DFT results

| crystal | system | theory | remark | Sb 3d5/2 binding energy (referenced to the vacuum level of the adsorbate-free surface, calibrated to one measured line) [eV] |
|---|---|---|---|---|
| α-cristobalite SiO2(101) with 4.9 single silanols per nm² | Sb atom (in C2H6O2Sb; bonded to 2 O, and to O of the surface) of the adsorbed product of the step O-Sb(OEt)2* + H2O → O-Sb(OH)(OEt)* + EtOH (earlier: Sb(OEt)3 binds at O-H and loses OEt as EtOH), coverage 0.61 per nm² | HSE06 ΔSCF on r2SCAN+rVV10 geometries | its lab check passed, but had no case like this; its calibration, in a metal, may not carry over; the product may have lower forms; less sure, as electrons probably drifted into a level that the hole pulls down | 536.95 |